Simulation summary

PBE+D3(BJ) gives an isolated sheet of NiSe (nickel selenide) (No. 129) (1L) (remark: doubtful) a mean distance to the closest neighbouring atom of 2.355 Å, a thickness excluding van der Waals radii of 3.014 Å and an a-axis lattice constant of 3.619 Å.

HSE06@PBE gives an isolated sheet of Al2In3GaTe2Se4 (remark: doubtful) a conduction band minimum below the vacuum level of 3.78 eV.